When the (110) surface of beta-cristobalite SiO2 in I-42d (8.8 Å film) is calculated with DFT (r2SCAN), the specific surface energy is 2.20 J m⁻². Measurements on SiO2 (amorphous) find a mean surface energy of 0.26 J/m² (296 K, total surface energy (enthalpy), heat of solution).

When the (100) surface of WMoSi4 in C2/m (3.9 Å film) is calculated with DFT (PBE), the mean NN distance is 2.509 Å, the vertical distance between the film's topmost and bottommost nuclei is 2.468 Å and the closest atom–atom distance is 2.468 Å.

When MoFeP(010) surface in Pnma, no. 62 (5.5 Å film) is calculated with DFT (PBE) (remark: doubtful), the DOS within ~0.2 eV of E_F is 1.234 states/eV per atom.

We ran rev-vdW-DF2 on In replacing Pt (In_Pt) (site 3 of 3) in Pt4SSe7 in Pm, no. 6 (1 in 8) and found that its DOS within ~0.4 eV of E_F is 0.243 states/eV per atom.

We ran DFT (PBEsol) on Cd2Ag2AsPO8 in Amm2, no. 38 and found that its m_e* is 0.30 mₑ.

We ran DFT (PBEsol) on Nb replacing Ta (Nb_Ta) in a sheet of tantalum(IV) sulfide (8.33% Nb) and found that its work function φ is 5.22 eV.

We ran DFT (PBEsol) on a neutral Si monovacancy (V_Si) (site 4 of 4) in TiTaSi4 in Amm2, no. 38 (30-atom cell) and found that its DOS within ~0.4 eV of E_F is 0.307 states/eV per atom.

We ran DFT (LDA) on a neutral Ta-on-Zr antisite in ZrTa2C3 in P-3m1 (24-atom cell, from the pure elements) (remark: doubtful: it includes the strain energy of another functional's geometry) and found that its E_form is 0.87 eV.

When neutral antisite Pd on the Ga sublattice (Pd_Ga) in LiPdGa2 in Fm-3m, no. 225 (32-atom cell) is calculated with DFT (r2SCAN), the DOS within ~0.4 eV of E_F is 0.264 states/eV per atom.

When marcasite-type ruthenium diarsenide(010) surface in Pnnm, no. 58 (9.3 Å film) is calculated with DFT (PBEsol) (remark: doubtful: the k-mesh, or the interpolation on it, may be too coarse), the work function φ is 4.98 eV.

We ran r2SCAN+D3(BJ) on the (100) surface of Ga3PSb2 in I-4m2 (8.5 Å film) and found that its ionisation energy is 4.79 eV.

When a neutral Ga-on-Zr antisite in Zr2Ga in I4/mcm (24-atom cell, Zr-rich) is calculated with DFT (r2SCAN) (remark: doubtful: it includes the strain energy of another functional's geometry), the E_form is 2.43 eV.

We ran r2SCAN+rVV10 on a two-dimensional structure of PbZnO2 in P4mm, no. 99 (2 layers) (remark: doubtful) and found that its ionisation energy is 4.29 eV.

We ran HSEsol on AgCrSeTe in Cm, no. 8 and found that its largest on-site spin moment is 3.252 μ_B.

We ran WC on the (11-20) surface of Cd2SeTe in P3m1 (4.5 Å film) and found that its conduction band minimum below the vacuum level is 3.27 eV.

We ran DFT (PBEsol) on hexagonal close-packed aluminium(11-20) surface (9.9 Å film) (remark: doubtful: it includes the strain energy of another functional's geometry) and found that its specific surface energy is 1.13 J m⁻². Measurements on Al (Fm-3m) find a mean surface energy of 1.1 J/m² (300 K, approximate).